Computed values

According to r²SCAN, recoil-free γ-ray resonance absorption by tin-119 in Sn2AlBa2 in Ibam has an isomer shift against CaSnO3 or SnO2 (Sn) of 2.06 mm/s, a quadrupole splitting (Sn) of -0.45 mm/s, a field gradient Vzz (Sn) of 5.21 ×10²¹ V/m² and a field gradient's asymmetry (Sn) of 0.51.